Computed values

crystal; case; theory; remark; result
InGaZnO₄ in the amorphous state; "Ga atom (bonded to 4 O; 2.66 Å from the defect) at interstitial H (charge -1; as a hydroxyl; nearest metals Ga at 2.3 Å, Ga at 2.4 Å, Ga at 2.7 Å, Zn at 2.7 Å and Zn at 2.7 Å)"; r²SCAN; "such values missed their lab check; a learned potential made the glass; the structure isn't a minimum in HSE06; it may ionize in a larger cell; metals trap two of the electrons, and in HSE06 such forms are almost never as stable as charge +1; includes a lasting rearrangement of the glass"; "quadrupole coupling C_Q of ⁷¹Ga 18.3 MHz; field-gradient asymmetry η 0.46"
Ga₂O₃ in the amorphous state; "Ga atom (bonded to 5 O; 3.68 Å from the defect) at an O vacancy (charge 0; the missing O was bonded to 4 Ga; nearest metals Ga at 1.4 Å, Ga at 2.0 Å, Ga at 2.1 Å, Ga at 2.2 Å and Ga at 3.4 Å)"; LAK on r²SCAN geometries; "such values missed their lab check; a learned potential made the glass"; quadrupole coupling C_Q of ⁷¹Ga -13.1 MHz
amorphous In-Ga-Zn oxide (In:Ga:Zn = 2:1:2); "Ga atom (bonded to 5 O and 1 H; to 5 O without the defect; 1.78 Å from the defect) at interstitial H (charge -1; as H on metal; nearest metals Zn at 1.6 Å, Ga at 1.8 Å, In at 3.0 Å, Zn at 3.5 Å and In at 3.5 Å)"; LAK on r²SCAN geometries; "such values missed their lab check; a learned potential made the glass; usually not the lowest form at this charge; includes a lasting rearrangement of the glass; the sign means little, as η is near 1"; quadrupole coupling C_Q of ⁷¹Ga 9.2 MHz
amorphous In-Ga-Zn oxide (In:Ga:Zn = 1:3:2); Ga atom (bonded to 4 O at 1.82 to 1.85 Å), defect-free, quenched sample 3; LAK on r²SCAN geometries; "such values missed their lab check; a learned potential made the glass"; quadrupole coupling C_Q of ⁷¹Ga 10.8 MHz